First-principles data

orthorhombic GeAsSe in Pnna, point defect Pd_i; r2SCAN+rVV10; r_min(Pd–As), charge state q = +2: 2.39 angstrom; r_min(Pd–As), charge state q = +1: 2.40 angstrom; r_min(Pd–As), charge state q = 0: 2.39 angstrom